Simulation summary

formula, space group, functional, rigidity modulus [GPa], tensile modulus [GPa], experiment
PbNb2O6, Pbcn, r2SCAN, 46, 120, PbNb2O6 (Amm2): Young's modulus 40 GPa (poled ceramic)
orthorhombic CrHf2Ge2TaN8, P222_1, r2SCAN, 137, 345, -
BaCu2O4, C2/m, r²SCAN+U, 26, 67, -
monoclinic ZnSc8Ti9N18, C2/m, r2SCAN, 182, 439, -
pyrochlore Dy2Ge2O7, -, r2SCAN, 126, 318, -
Bi2Te, P-3m1, r²SCAN+D4, 23, 57, -
orthorhombic MgHfSb2O8, Immm, r2SCAN, 102, 259, -
MoBe2C2, P63/mmc, r2SCAN, 247, 572, -
tetragonal NiPt4S5, P4_2/mmc, r2SCAN, 31, 86, -
AlSbO4, I41md, r2SCAN, 131, 329, -
monoclinic Zn3HfTaN5, P2_1, r2SCAN, 57, 153, -
orthorhombic RaZnCl2F2, Cmc2_1, r2SCAN, 10, 28, -